## orthorhombic Ti2HfC(100) surface (Cmmm, no. 65), thickness t = 11.4 Å
PET-MAD-S 1.6 (machine-learned potential) results
specific surface energy: 2.1 J m-2

## orthorhombic Al2GaPdLa(010) surface (Imm2, no. 44), thickness t = 8.7 Å
r2SCAN meta-GGA results
specific surface energy: 1.2 J m-2

## orthorhombic Ga2Pd2Ba3(100) surface (Immm, no. 71), thickness t = 8.7 Å
r2SCAN+SOC results
remark: doubtful: it includes the strain energy of another functional's geometry
specific surface energy: 0.6 J m-2

## Rb2ZrCl4Br2 (I4/m), (101) surface, 6.0 Å film
GAM results
remark: doubtful: it includes the strain energy of another functional's geometry
specific surface energy: 0.1 J m-2

## SnAs (I4mm), (100) surface, 9.9 Å film
HSE06 hybrid DFT results
remark: doubtful: it includes the strain energy of another functional's geometry
specific surface energy: 0.6 J m-2

## TiTa2Ge6 (C222), (001) surface, 13.5 Å film
r2SCAN meta-GGA results
specific surface energy: 2.0 J m-2

## tetragonal Ag2ScY3(110) surface (P4/mmm, no. 123), thickness t = 10.1 Å
rMS-RPBEl results
remark: doubtful: it includes the strain energy of another functional's geometry
specific surface energy: 1.0 J m-2

## orthorhombic IrSr2Ge(110) surface (Amm2, no. 38), thickness t = 9.5 Å
HSE06 hybrid DFT results
remark: doubtful: it includes the strain energy of another functional's geometry
specific surface energy: 0.8 J m-2

## tetragonal GaRb4I5(100) surface (I4, no. 79), thickness t = 5.6 Å
WC results
remark: doubtful: it includes the strain energy of another functional's geometry
specific surface energy: 0.2 J m-2

## monoclinic Ga2AgSc2(010) surface (C2/m, no. 12), thickness t = 4.2 Å
r2SCAN meta-GGA results
specific surface energy: 1.4 J m-2

## rhombohedral CuGeAsS(11-20) surface (R3m, no. 160), thickness t = 9.6 Å
r2SCAN+SOC results
remark: doubtful: it includes the strain energy of another functional's geometry
specific surface energy: 0.6 J m-2

## BaCuSb (P63/mmc), (11-20) surface, 9.1 Å film
WC results
remark: doubtful: it includes the strain energy of another functional's geometry
specific surface energy: 0.7 J m-2